Computed values

Crystal & Symmetry & Method & Result \\
\hline
CdHgSe2 & P3m1 & GGA-PBEsol & lattice constant a 4.329 Å; lattice constant c 7.062 Å; density 6.823 g/cm³; mean distance to the nearest neighbour 2.647 Å; mean distance from Cd to its 4 nearest neighbours 2.643 Å \\
CoFe$_2$Ni$_2$ & Cm, #8 & GGA-PBE & lattice constant a 8.361 Å; lattice constant b 2.502 Å; lattice constant c 6.191 Å; density 8.491 g/cm³; mean distance to the nearest neighbour 2.483 Å; β of the conventional cell 119.6 ° \\